the B6Nb2Sc (10-10) surface [P6/mmm, #191] (18.6 Å film) was studied in LDA (remark: doubtful: it includes the strain energy of another functional's geometry), where its surface energy per unit area equals 4.13 J m-2.

Within PET-OMat-S (machine-learned potential), the (100) surface of BaSr2Zn4 [Immm] (11.0 Å film) is found to have a surface energy per unit area of 0.42 J m-2.

Within rMS-RPBEl, the BGa4P5 (11-20) surface [R3m, #160] (7.4 Å film) (remark: doubtful: it includes the strain energy of another functional's geometry) is found to have a surface energy per unit area of 0.53 J m-2.

The (0001) surface of Ni3Au2In2 [R-3m] (20.0 Å film) was studied in r²SCAN+rVV10, where its surface energy per unit area equals 1.50 J m-2.